DFT results

1. Hf2NbC3 in P-3m1, (10-12) surface: DFT-r2SCAN surface energy 1.69 J/m²
2. orthorhombic LiNiAsO₄(010) slab in Imma, #74: DFT-r2SCAN surface energy 1.14 J/m²
3. tetragonal Mo₂B(001) slab: DFT-r2SCAN surface energy 3.00 J/m²
4. cubic Pd₃Se₄(210) slab in Fd3̄m, #227: RPBE surface energy 0.37 J/m²
5. orthorhombic LiMgSbO₄(110) slab in Imma, #74: DFT-r2SCAN surface energy 1.08 J/m²
6. trigonal V₂C(011̄3) slab in P3̄m1, #164: DFT-PBEsol surface energy 3.11 J/m²
7. tetragonal Y₇ScV₈O₃₂(103) slab in I4̄, #82: DFT-r2SCAN surface energy 1.07 J/m²
8. tetragonal LiMg₁₄AlO₁₆(110) slab in P4/mmm, #123: DFT-r2SCAN surface energy 1.09 J/m²
9. tetragonal Sc₄AgAlSi₄(121) slab in P4/m, #83: DFT-r2SCAN surface energy 1.40 J/m²
10. cubic ErBi(100) slab in Fm3̄m, #225: DFT-r2SCAN surface energy 0.56 J/m²
11. RbGe3NbO9 in P-6c2, (11-20) surface: DFT-r2SCAN (remark: perhaps lowered by a distortion) surface energy 1.28 J/m²
12. tetragonal Eu₂Y(107) slab in I4/mmm, #139: r2SCAN+rVV10 surface energy 0.77 J/m²